[r²SCAN+U] rhombohedral NaAc2WO6 [R-3, #148]: W spin moment magnitude (with SOC) = 0.41 μB, net spin magnetisation including spin-orbit coupling = 0.95 μB per formula unit
[r²SCAN] hexagonal Zr9Mo4O3 [P63/mmc, #194]: volume per atom = 17 Å^3/atom
[r²SCAN+SOC] orthorhombic Ca3C3Br2 [Cmcm, #63]: r2SCAN gap with SOC = 1.54 eV
[r²SCAN shifted to the HSE06 gap] CsRbTl2F4 [P2/m]: direct absorption onset at α = 1 μm⁻¹ = 4.68 eV, calculated blueshift of the absorption onset from the bandgap = 0.21 eV, direct absorption onset at α = 10 μm⁻¹ = 5.05 eV, 589 nm absorption coefficient due to k-conserving transitions = 0.00 per μm, maximum theoretical PV efficiency for a 0.5-micrometer-thick absorber (direct absorption only) = 0.0 %